At the PBEsol+DMFT level, trigonal Co2NiAg3 (P3m1) (+2% (0001) biaxial strain, out-of-plane dimension fixed) shows a largest paramagnetic-state d-shell local moment at long times of 1.736 μ_B and a maximum instantaneous local moment of a d shell of 1.906 μ_B.